Simulation summary

HSE06 gives Sc6P3TeSe2 (space group C2/m) a formation energy of -1.74 eV atom⁻¹.
LDA gives MgCd3S3Se (space group Cm) (remark: doubtful: it includes the strain energy of another functional's geometry) a formation energy of -0.83 eV atom⁻¹.
HSE06 gives TiCoZn (space group Cmcm) a formation energy of -0.08 eV atom⁻¹.
LDA predicts that Au2PtZn4 (space group R-3m) (remark: doubtful: it includes the strain energy of another functional's geometry) has a formation energy of -0.22 eV atom⁻¹.
optB88-vdW predicts that VAg (space group Pmma) (remark: doubtful: it includes the strain energy of another functional's geometry) has a formation energy of 0.41 eV atom⁻¹.
LDA gives ZnSiAs2 (space group Pna2_1) a formation energy of -0.16 eV atom⁻¹. In experiments on ZnSiAs2 (I-42d), the formation enthalpy is -92.9 kJ/mol, or -0.241 eV/atom.
SG4 gives PbGe3Se2Te2 (space group Cm) a formation energy of -0.22 eV atom⁻¹.
vdW-DF2 predicts that Cu2GaGe3 (space group P-4m2) (remark: doubtful: it includes the strain energy of another functional's geometry) has a formation energy of 0.33 eV atom⁻¹.